| Crystal | Space group | Case | Method | Remark | Result |
|---|---|---|---|---|---|
| tetragonal Se2V5 | I4/mmm | applied [100]–[001] shear of +4.5% | rVV10 | - | density of states within about 0.2 eV of the Fermi energy 1.000 states/eV per atom; E_strained − E_unstrained 0.982 meV atom⁻¹; shearing stress (τ) 0.495 GPa |
| hexagonal AlIrLu | P-62m | (0001) biaxial strain, ε_∥ = -3.6%, ε_⊥ = 0 | DFT-PBEsol | - | density of states within about 0.2 eV of the Fermi energy 0.634 states/eV per atom; E_strained − E_unstrained 45.87 meV atom⁻¹; mean in-plane stress (negative in compression) -12.18 GPa |
| monoclinic AuHf4Ir3 | Pm | - | DFT-HSE06 | - | density of states within about 0.2 eV of the Fermi energy 0.460 states/eV per atom |
| TaW2S4Se2 | P3m1 | +1.5% biaxial strain in the (0001) plane | DFT-r2SCAN | - | density of states within about 0.2 eV of the Fermi energy 0.270 states/eV per atom |
| monoclinic C4MoNb2Ta | Cm | applied [100]–[010] shear of +5.4% | HSEsol | - | density of states within about 0.2 eV of the Fermi energy 0.196 states/eV per atom; E_strained − E_unstrained 28.35 meV atom⁻¹; shearing stress (τ) 15.63 GPa |
| tetragonal AlFeGe | I4mm | - | MGGAC | - | density of states within about 0.2 eV of the Fermi energy 0.182 states/eV per atom; Fermi-surface average of v_F 5.583 10⁵ m/s; spin polarization around the Fermi energy 100 %; highest spin magnetic moment among all atomic sites 1.337 Bohr magnetons |
| tetragonal Cu3Hg4 | I4/mmm | - | DFT-PBEsol | - | density of states within about 0.2 eV of the Fermi energy 0.285 states/eV per atom; G_Hill 8.51 GPa; Hill Young's modulus E_H 24.76 GPa; stiffness matrix element C11 109.6 GPa; stiffness matrix element C12 88.99 GPa; stiffness matrix element C13 88.79 GPa |
| tetragonal AgCu3Mo2Ta2 | P4mm | - | SG4 | - | density of states within about 0.2 eV of the Fermi energy 0.811 states/eV per atom |
| monoclinic CoGe2 | C2/m | +3% (001) biaxial strain | HISS | - | density of states within about 0.2 eV of the Fermi energy 0.348 states/eV per atom |
| NaCl-type SeY | - | under uniaxial strain of +0.8% in the [001] direction | DFT-PBEsol | - | density of states within about 0.2 eV of the Fermi energy 0.492 states/eV per atom; Fermi-surface average of v_F 8.444 10⁵ m/s; E_strained − E_unstrained 0.796 meV atom⁻¹; uniaxial stress (tension positive) 1.600 GPa |
| tetragonal BiHfZn | I4/mmm | applied [110]–[001] shear of +3% | DFT-r2SCAN | - | density of states within about 0.2 eV of the Fermi energy 0.433 states/eV per atom; E_strained − E_unstrained 2.456 meV atom⁻¹; shearing stress (τ) 1.182 GPa |
| tetragonal Nb5Se4 | I4/m | +3% (110) biaxial strain | DFT-HSE06 | - | density of states within about 0.2 eV of the Fermi energy 0.388 states/eV per atom |
| ScPt5In2 | I4/mmm | +1.5% biaxial strain in the (001) plane | TPSS | - | density of states within about 0.2 eV of the Fermi energy 0.270 states/eV per atom |
| Ag5Li3 | P4/mmm | +1% biaxial strain in the (110) plane | WC | - | density of states within about 0.2 eV of the Fermi energy 0.341 states/eV per atom |
| orthorhombic AsPbRh2 | Pmc21 | using the Rh2GeAs cell parameters | TM | - | density of states within about 0.2 eV of the Fermi energy 0.229 states/eV per atom |
| tetragonal PdTaV | P4mm | 4.5 GPa | DFT (LDA) | - | density of states within about 0.2 eV of the Fermi energy 0.890 states/eV per atom |
| trigonal CSc2 | P-3m1 | 16 GPa | DFT-HSE06 | - | density of states within about 0.2 eV of the Fermi energy 0.412 states/eV per atom; Fermi-surface average of v_F 2.692 10⁵ m/s |
| hexagonal PdScSn | P-62m | - | v2-sregTM | - | density of states within about 0.2 eV of the Fermi energy 0.352 states/eV per atom |
| hexagonal AlB2 | P6/mmm | using the MgB2 cell parameters | DFT (LDA) | - | density of states within about 0.2 eV of the Fermi energy 0.146 states/eV per atom |
| monoclinic S6SnTaV | Cm | - | rev-vdW-DF2 | - | density of states within about 0.2 eV of the Fermi energy 0.405 states/eV per atom; spin polarization around the Fermi energy 27.93 %; highest spin magnetic moment among all atomic sites 0.901 Bohr magnetons |
| hexagonal As2CoZr2 | P63/mmc | - | DFT (LDA) | - | density of states within about 0.2 eV of the Fermi energy 0.617 states/eV per atom; highest spin magnetic moment among all atomic sites 0.331 Bohr magnetons |
| VMnCoPd | Pmmm | - | DFT-r2SCAN | doubtful | density of states within about 0.2 eV of the Fermi energy 0.562 states/eV per atom; Fermi-surface average of v_F 3.244 10⁵ m/s; spin polarization around the Fermi energy -85.02 %; G_Hill 73.34 GPa; Hill Young's modulus E_H 187.6 GPa; highest spin magnetic moment among all atomic sites 3.630 Bohr magnetons |
| orthorhombic HgSSn | Cmcm | 0.5 GPa | rev-vdW-DF2 | - | density of states within about 0.2 eV of the Fermi energy 0.092 states/eV per atom |
| orthorhombic CoMnY | Pmma | - | DFT-HSE06 | - | density of states within about 0.2 eV of the Fermi energy 0.416 states/eV per atom; G_Hill 47.75 GPa; Hill Young's modulus E_H 127.3 GPa; Voigt-Reuss-Hill Poisson ratio ν_VRH 0.333; longitudinal wave velocity of the polycrystalline aggregate 5.402 km s⁻¹; aggregate shear-wave velocity V_S 2.701 km s⁻¹ |